At the r2SCAN+rVV10 level, an Al3As3MgTe(11-20) slab (space group P3m1) shows an ionization energy of 5.17 eV. According to r2SCAN, an Al4BiSb3(102) slab (space group I-42m) has an ionization energy of 4.94 eV.